An O atom (in C9H17N2O3Zr; bonded to C and O; accepting an H bond from O) of the adsorbed product of the step O-Zr(C5H5)(NMe2)2* + O3 → O-Zr(C5H5)(NMe2)(NMeCH2-OOOH)* (earlier: ZrCp(NMe2)3 binds at O-H and loses NMe2 as HNMe2) on α-cristobalite SiO2(101) with 4.9 single silanols per nm² (coverage 0.61 per nm²) was studied in r²SCAN ΔSCF on r²SCAN+rVV10 geometries (remark: its lab check passed, but had no case like this; the product may have lower forms), where its initial-state part of the O 1s shift (relative to the substrate's own line) equals 1.92 eV.
Within PBEsol ΔSCF on HSE06 geometries, an O atom (bonded to 2 Si at 1.61 Å with an angle of 142°; 4.1 Å from the defect's centre; 3.6 Å into the amorphous SiO2 from the interface) at a Si dangling bond (backed by three O) (charge 0; spin moment 1 μB; 4.3 Å into the amorphous SiO2 from the interface) in a stack of SiO2-on-silicon system with (110) substrate orientation (remark: atoms' shifts narrowly missed their lab check; one small model of the interface) is found to have an initial-state part of the O 1s shift (relative to the same atom without the defect) of 0.00 eV and a final-state (screening) part of the O 1s shift (relative to the same atom without the defect) of 0.00 eV.